Within PET-OMat-S (machine-learned potential), FeGa2Se4 (space group I-42m, tetragonal) is found to have a shear modulus (Hill average) of 20.49 GPa, a Young's modulus (Hill average) of 51.85 GPa, an elastic constant C11 of 55.06 GPa, an elastic constant C12 of 32.03 GPa, an elastic constant C13 of 26.54 GPa and an elastic constant C33 of 51.99 GPa. HfTiMoN3 (space group I4mm, tetragonal) was studied in MACE-MPA-0 (machine-learned potential), where its shear modulus (Hill average) equals 109.7 GPa, its Young's modulus (Hill average) equals 290.3 GPa, its elastic constant C11 equals 469.5 GPa, its elastic constant C12 equals 253.5 GPa, its elastic constant C13 equals 172.1 GPa and its elastic constant C33 equals 367.5 GPa. MoCo3Si8 (space group Cmmm, orthorhombic) was studied in SevenNet-0 (machine-learned potential) (remark: doubtful: it relaxed to a cell whose proportions differ from the given one's by over 8%), where its shear modulus (Hill average) equals 20.12 GPa and its Young's modulus (Hill average) equals 58.09 GPa. Within GFN1-xTB (tight binding), ordered Si0.5Ge0.5 (space group Imm2, orthorhombic) is found to have a shear modulus (Hill average) of 39.06 GPa and a Young's modulus (Hill average) of 100.2 GPa. Ta2VAl9 (space group Fmmm, orthorhombic) was studied in MACE-MPA-0 (machine-learned potential), where its shear modulus (Hill average) equals 101.1 GPa, its Young's modulus (Hill average) equals 248.0 GPa, its Poisson's ratio (Hill average) equals 0.227, its longitudinal speed of sound in a polycrystal equals 6.878 km/s, its transverse speed of sound in a polycrystal equals 4.088 km/s and its elastic Debye temperature equals 546.4 K. Within DFT (PBEsol), 2H-germanium carbide (started as wurtzite) is found to have a shear modulus (Hill average) of 153.5 GPa, a Young's modulus (Hill average) of 361.0 GPa, an energy relative to the P3m1 structure of 2.40 meV/atom, a Poisson's ratio (Hill average) of 0.176 and a Vickers hardness (empirical estimate) of 23.17 GPa. ScAlO3 (scandium aluminate) (space group Cc, monoclinic) was studied in MACE-MPA-0 (machine-learned potential), where its shear modulus (Hill average) equals 43.76 GPa and its Young's modulus (Hill average) equals 113.4 GPa. As measured, ScAlO3 (perovskite, Pnma) has a shear modulus of 140 GPa (isotropic aggregate value). Pt6GaAs (space group P4/mmm, tetragonal) was studied in PET-OMAD-S (machine-learned potential), where its shear modulus (Hill average) equals 51.05 GPa, its Young's modulus (Hill average) equals 142.1 GPa, its elastic constant C11 equals 269.2 GPa, its elastic constant C12 equals 196.8 GPa, its elastic constant C13 equals 187.9 GPa and its elastic constant C33 equals 276.8 GPa. Within PET-OMat-S (machine-learned potential), PrY (space group R-3m, rhombohedral) (remark: not the ground state) is found to have a shear modulus (Hill average) of 17.96 GPa, a Young's modulus (Hill average) of 45.81 GPa, an elastic constant C11 of 63.05 GPa, an elastic constant C12 of 23.00 GPa, an elastic constant C13 of 17.80 GPa and an elastic constant C33 of 62.48 GPa. Within PET-MAD-S 1.6 (machine-learned potential), SiWO4 (space group Cmmm) is found to have a shear modulus (Hill average) of 188.3 GPa and a Young's modulus (Hill average) of 467.0 GPa. Within PET-OMat-S (machine-learned potential), MnFe2Ni (space group P4mm, tetragonal) is found to have a shear modulus (Hill average) of 91.52 GPa, a Young's modulus (Hill average) of 204.2 GPa, an elastic constant C11 of 267.1 GPa, an elastic constant C12 of -39.06 GPa, an elastic constant C13 of 52.87 GPa and an elastic constant C33 of 135.0 GPa. Ru3IrO8 (space group Cmmm, orthorhombic) was studied in MACE-MPA-0 (machine-learned potential), where its shear modulus (Hill average) equals 79.18 GPa, its Young's modulus (Hill average) equals 214.1 GPa, its Poisson's ratio (Hill average) equals 0.352, its longitudinal speed of sound in a polycrystal equals 6.650 km/s, its transverse speed of sound in a polycrystal equals 3.176 km/s and its elastic Debye temperature equals 478.3 K. Within GFN1-xTB (tight binding), ordered Sn0.2Ge0.1Si0.7 (space group R3m, rhombohedral) is found to have a shear modulus (Hill average) of 28.84 GPa, a Young's modulus (Hill average) of 76.20 GPa, an elastic constant C11 of 107.9 GPa, an elastic constant C12 of 46.59 GPa, an elastic constant C13 of 49.61 GPa and an elastic constant C33 of 135.1 GPa. Li6MgCl8 (space group Fm-3m, cubic) was studied in PET-OMAD-S (machine-learned potential), where its shear modulus (Hill average) equals 18.52 GPa, its Young's modulus (Hill average) equals 45.89 GPa, its elastic constant C11 equals 50.99 GPa, its elastic constant C12 equals 18.47 GPa, its elastic constant C44 equals 20.20 GPa and its Poisson's ratio (Hill average) equals 0.239. Within SevenNet-l3i5 (machine-learned potential), MgZnHf2O6 (space group R3, rhombohedral) (on the lattice of MgZnGe2O6) is found to have a shear modulus (Hill average) of 51.09 GPa, a Young's modulus (Hill average) of 143.8 GPa, an elastic constant C11 of 353.1 GPa, an elastic constant C12 of 273.9 GPa, an elastic constant C13 of 203.7 GPa and an elastic constant C33 of 305.7 GPa. BaCaTi2O6 (space group P4mm, tetragonal) was studied in r²SCAN+rVV10, where its shear modulus (Hill average) equals 45.71 GPa, its Young's modulus (Hill average) equals 123.0 GPa, its elastic constant C11 equals 336.4 GPa, its elastic constant C12 equals 90.06 GPa and its elastic constant C13 equals 83.82 GPa. Within SevenNet-l3i5 (machine-learned potential), Ca3HgO4 (space group P4/mmm, tetragonal) is found to have a shear modulus (Hill average) of 54.95 GPa, a Young's modulus (Hill average) of 140.1 GPa, an elastic constant C11 of 180.4 GPa, an elastic constant C12 of 64.66 GPa, an elastic constant C13 of 65.69 GPa and an elastic constant C33 of 182.4 GPa. MgCd4S4Se (space group R3m, rhombohedral) was studied in PET-OMat-S (machine-learned potential), where its shear modulus (Hill average) equals 17.14 GPa, its Young's modulus (Hill average) equals 46.27 GPa, its elastic constant C11 equals 75.49 GPa, its elastic constant C12 equals 42.27 GPa, its elastic constant C13 equals 35.47 GPa and its elastic constant C33 equals 84.90 GPa. zinc blende Sn0.5Ge0.5 was studied in DFT (PBE), where its shear modulus (Hill average) equals 28.91 GPa, its Young's modulus (Hill average) equals 71.77 GPa, its elastic constant C11 equals 74.30 GPa, its elastic constant C12 equals 32.21 GPa and its elastic constant C44 equals 35.76 GPa. Within PET-OMat-S (machine-learned potential), Nb4CrN5 (space group R-3m, rhombohedral) is found to have a shear modulus (Hill average) of 93.02 GPa, a Young's modulus (Hill average) of 250.3 GPa, an elastic constant C11 of 411.1 GPa, an elastic constant C12 of 182.3 GPa, an elastic constant C13 of 229.9 GPa and an elastic constant C33 of 329.0 GPa. Fe2Pd (space group P-6m2, hexagonal) was studied in SevenNet-l3i5 (machine-learned potential), where its shear modulus (Hill average) equals 49.20 GPa, its Young's modulus (Hill average) equals 135.0 GPa, its elastic constant C11 equals 208.7 GPa, its elastic constant C12 equals 119.1 GPa, its elastic constant C13 equals 167.5 GPa and its elastic constant C33 equals 362.6 GPa. Within DFT (PBEsol), pyrite-type zinc disulfide is found to have a shear modulus (Hill average) of 44.04 GPa, a Young's modulus (Hill average) of 113.2 GPa, an elastic constant C11 of 133.9 GPa, an elastic constant C12 of 64.44 GPa and an elastic constant C44 of 51.60 GPa. ZnGeN2 (zinc germanium nitride) (space group R3m, rhombohedral) was studied in RPBE, where its shear modulus (Hill average) equals 66.09 GPa, its Young's modulus (Hill average) equals 168.9 GPa, its elastic constant C11 equals 231.3 GPa, its elastic constant C12 equals 97.91 GPa, its elastic constant C13 equals 59.26 GPa and its elastic constant C33 equals 246.3 GPa. CsSrI3 (space group Pm-3m) was studied in DFT (PBE), where its shear modulus (Hill average) equals 6.07 GPa, its Young's modulus (Hill average) equals 15.76 GPa, its elastic constant C11 equals 30.17 GPa, its elastic constant C12 equals 4.44 GPa and its elastic constant C44 equals 3.48 GPa.